Ga dangling bond back-bonded to three N atoms near the interface of SiO2 on the polar faces of Al0.25Ga0.75N, 0.6 Å into the Al0.25Ga0.75N from interface 1, the metal face, (0001), of Al0.25Ga0.75N against SiO2, total charge 0, reaction: Ga• + H2O → Ga-OH + H / DFT (r2SCAN) (remark: one path at one site in one model; the released atom ends up bonded, not free; may include a change elsewhere in the stack; the reactants have a lower arrangement; not checked against measurements) / forward barrier: 1.58 eV
bare TiN(100) slab, reaction [CH3S]* + Ru(EtCp)2 → EtCp* + [CH3S]Ru(EtCp) (Ru(EtCp)2 = bis(ethylcyclopentadienyl)ruthenium) at a full inhibitor layer of methanethiol (bound by MeSH → CH3S* + ½ H2; 6.2 per nm²), less one molecule per cell,, supercell area 1.78 nm², p_gas = 10 Pa / transition-state theory on r2SCAN+rVV10 (remark: not checked against measurements; no saddle was found; the products lie above the transition state; with estimated vibrations) / log10 of the net rate per site in s⁻¹, ignoring competing reactions (150 °C): -43.5 / log10 of the net rate per site in s⁻¹, ignoring competing reactions (250 °C): -34.6 / log10 of the net rate per site in s⁻¹, ignoring competing reactions (350 °C): -28.6